DFT results

| Crystal | Method | Remark | Result |
|---|---|---|---|
| conversion of adsorbed MoBr$_{2}$ and adsorbed hydrogen into adsorbed MoBr and adsorbed HBr on Mo(111) | r2SCAN+rVV10//rev-vdW-DF2 | the same calculation in rev-vdW-DF2 missed its lab check; probably too high; no saddle, and the path may rise further; the top lies below the separated reactants or products | E$_{a}$ along the proposed path (from separately adsorbed reactants) 2.44 eV |
| adsorbed CH$_{3}$C(CH$_{2}$)CH$_{3}$ on Al/Sc-terminated Al$_{3}$Sc(111) | detailed balance with unit sticking on rev-vdW-DF2 | this method missed its lab check on binding energies | log10 k$_{des}$(200 °C) in s⁻¹ 9.8; log10 k$_{des}$(300 °C) in s⁻¹ 10.8; log10 k$_{des}$(400 °C) in s⁻¹ 11.5 |